First-principles data

| crystal | space group | case | method | remark | result |
|---|---|---|---|---|---|
| isolated neutral He–Fe diatomic system | - | lowest-lying state found, unrestricted orbitals | scalar-relativistic r²SCAN | spin-contaminated, so the true ground state's may differ | net number of unpaired spins at a separation of 0.7 Å 0.00; net number of unpaired spins at a separation of 1.1 Å 2; net number of unpaired spins at a separation of 1.2 Å 2 |
| gas-phase reaction Li(dmp) → Li + dmp | - | dmp: 3-dimethylaminopropyl | a collision-limit estimate on r²SCAN-D4//PBE0-D3(BJ) | not checked against measurements | log10 of the upper limit to the high-pressure-limit rate constant (s⁻¹) at 200 °C -6.1; log10 of the upper limit to the high-pressure-limit rate constant (s⁻¹) at 300 °C -2.0; log10 of the upper limit to the high-pressure-limit rate constant (s⁻¹) at 400 °C 0.8 |
| amorphous In-Ga-Zn oxide (In:Ga:Zn = 2:2:1) | - | In atom (bonded to 6 O; to 5 O without the defect; 3.05 Å from the defect) at interstitial H (charge -1; as a hydroxyl; nearest metals In at 2.6 Å, In at 2.8 Å, In at 2.9 Å, Ga at 3.0 Å and In at 3.1 Å) | r²SCAN | such values missed their lab check, which had only other elements; a learned potential made the glass; the structure isn't a minimum in HSE06; metals trap two of the electrons, and in HSE06 such forms are almost never as stable as charge +1; includes a lasting rearrangement of the glass | ¹¹⁵In quadrupolar coupling constant C_Q -320 MHz; EFG asymmetry parameter η 0.33 |
| LaPdSb | No. 194 | after r2SCAN structural relaxation | GGA-PBEsol | without dispersion, so weakly bound layers or chains may lie too far apart | mean Fermi velocity v_F 3.33 ×10⁵ m/s |
| F-43m GaAs host with selenium incorporated at 3.7% of the arsenic lattice positions (8.1×10²⁰ cm⁻³) | - | regularly spaced neutral dopants, constrained to the pristine r2SCAN cell, no SO coupling | LAK on r²SCAN geometries | not checked against measurements | VBM shift upon doping, with host-core alignment -0.076 eV; VBM spectral weight 98 %; Se character of the VBM 1.6 %; E_C(doped) − E_C(undoped) with the host cores aligned -0.167 eV; unfolded spectral weight of the conduction band minimum 80 %; projection of the CBM state onto Se 5.1 % |
| isolated neutral K–Ga diatomic system | - | lowest-energy state found, with respect to the isolated atoms | scalar-relativistic ωB97M-V | not checked against measurements | V(r = 0.2 Å) 10945.6 eV; V(r = 0.25 Å) 6696.3 eV; V(r = 0.3 Å) 4317.5 eV; V(r = 0.35 Å) 2933.7 eV; V(r = 0.4 Å) 2089.6 eV; V(r = 0.45 Å) 1537.7 eV |
| interstitial hydrogen in amorphous indium zinc oxide (In:Zn = 5:1) | - | charge state -1, H forms a hydroxyl on an O with one Zn (1.97 Å) and two In neighbours (2.13, 2.36 Å), nearest other O 1.36 Å from H | r²SCAN | a learned potential made the glass; this method's wavenumbers just missed their lab check | ω(O-H), harmonic stretch 2120 cm⁻¹; length of the O–H bond 1.048 Å; Q_B(H) 0.62 e |
| gas-phase reaction ZrPh(NMe2)3 → Zr(NMe2)3 + Ph | - | - | a collision-limit estimate on r²SCAN-D4//PBE0-D3(BJ) | not checked against measurements | log10 of the upper limit to the high-pressure-limit rate constant (s⁻¹) at 200 °C -17.2; log10 of the upper limit to the high-pressure-limit rate constant (s⁻¹) at 300 °C -10.8; log10 of the upper limit to the high-pressure-limit rate constant (s⁻¹) at 400 °C -6.4 |
| additional barium atom in the amorphous InGaZnO4 matrix | - | q = +2, cell-to-cell mean | r²SCAN+rVV10 on r²SCAN geometries | not checked against measurements; a learned potential made the glass; a lower path may be missing | overall barrier to travel 10 Å from the most stable position 4.29 eV |
| an isolated pair of neutral Na and Cs atoms | - | lowest electronic state found, the interaction energy over the bare nuclei's repulsion | scalar-relativistic r²SCAN | not checked against measurements | φ(r = 3.25 Å) -9.4e-05 |
| amorphous HfO2 surface with an OH density of 6.7 nm⁻² | - | reaction O-H* + Hf(NMe2)4 → O-Hf(NMe2)3* + HNMe2 (Hf(NMe2)4 = tetrakis(dimethylamido)hafnium) at a full inhibitor layer of butylamine (bound by BuNH2 + OH* → C4H10N* + H2O; 4.2 per nm²), less one molecule per cell,, 1.19 nm² of surface per supercell | r²SCAN+rVV10 | not checked against measurements; from a constrained structure, not a true saddle; one patch of a glass that a learned potential made; the top may be a constrained point on the way into the layer | transition-state energy relative to the separated reactants -0.42 eV; ΔE_TS = E_TS(with inhibitor) − E_TS(without inhibitor), best site on each surface 1.63 eV |
| amorphous InGaZn4O7 with an amorphous Al2O3 overlayer | - | Zn atom (bonded to 5 O at 1.95 to 2.21 Å; 5.3 Å into the amorphous InGaZn4O7 from the interface) in a stack | r²SCAN ΔSCF on HSE06 geometries | atoms' shifts narrowly missed their lab check; one small model of the interface | ΔBE(Zn 2p) vs. the amorphous InGaZn4O7 interior mean -0.13 eV |
| bare W(100) | - | one impact of a neutral 25 eV He atom, incident along the normal, on a line that passes 0.77 Å from W at the top and 1.23 Å from W 1.5 Å below the top, slab at 0 K, depths below the host's highest atom, negative above it | r²SCAN molecular dynamics | one trajectory, not a mean | instantaneous projectile kinetic energy (t = 37.8 fs) 21.59 eV |
| bare copper(111) | - | reaction Hf(NMe2)4 → Hf(NMe2)3* + NMe2* (Hf(NMe2)4 = tetrakis(dimethylamido)hafnium) at a full inhibitor layer of 1-octanethiol (bound by OctSH → C8H17S* + ½ H2; 6.1 per nm²), 1.48 nm² surface unit cell, gas-phase pressure of 10 Pa | transition-state theory on r²SCAN+rVV10 | not checked against measurements; a structure isn't fully relaxed; a surface atom is drawn up, over an unknown barrier; from a constrained structure, not a true saddle; its electronic state is in doubt; with estimated vibrations | activation energy for reaction out of the adsorbed state from the Arrhenius equation at 250 °C 4.21 eV; log10 of the frequency factor for reaction of the adsorbed molecule in s⁻¹ at 250 °C 9.9; log10(k/s⁻¹) from the adsorbed state at 250 °C -30.6; log10 of the reaction probability at 250 °C -46.1 |
| the gas-phase dissociative electron attachment e⁻ + SeCl(OMe) → Se(OMe) + Cl⁻ | - | - | CCSD(T)//ωB97X-D3(BJ) | not checked against measurements | thermochemical threshold at 0 K -0.90 eV |
| gas-phase DEA channel C2F5CH2OH + e⁻ → CF3CF2CHOH⁻ (rearranged) + H | - | parent molecule: 2,2,3,3,3-pentafluoro-1-propanol | r²SCAN-D4//ωB97X-D3(BJ) | not checked against measurements | thermochemical threshold at 0 K 0.26 eV |